| Formula | Symmetry | Functional | Result |
|---|---|---|---|
| SrAgIrGe$_2$ | I$\bar{4}$m2, No. 119 | HSEsol+SOC | DOS within ~0.2 eV of E$_F$ 0.375 states/eV per atom |
| NbRhAl2 | P4/mmm | HSE06 | DOS within ~0.2 eV of E$_F$ 0.266 states/eV per atom; arithmetic mean of the Voigt and Reuss shear moduli 96.37 GPa; Hill-averaged Young's modulus 245.5 GPa; C$_{11}$ 327.1 GPa; C$_{12}$ 97.67 GPa; C$_{13}$ 134.2 GPa |